PET-OMat-S (machine-learned potential) predicts that S4TiZr [No. 125] (relaxed from Pban) has a total energy with respect to the P4/nbm structure of 0.000 meV/atom.